When FeCoNi2 (Pmmm) is calculated with EAM (force field), the atomic volume is 11 A^3/atom. We ran GGA-PBEsol on Pd3Ru2PtSi3 (Amm2) and found that its a-axis lattice constant is 3.684 Å, its unit-cell parameter b is 10.73 Å, its cell parameter along the c axis is 6.344 Å, its ρ is 10.61 g/cm3 and its average distance from each atom to its closest neighbor is 2.408 Å. When SnZnS<sub>2</sub> (P-6m2, hexagonal) is calculated with HSE, the calculated smallest valence-to-conduction band gap at the same k-point is 1.222 eV. We ran GGA-PBE on a two-dimensional crystal of GeBi<sub>2</sub>SeTe<sub>3</sub> and found that its average distance from each atom to its closest neighbor is 3.007 Å, its geometric thickness (center to center of the outermost atoms) is 11.10 Å, its a-axis lattice constant is 4.283 Å and its ⟨d⟩ from the Bi site to its 6 NNs is 3.090 Å.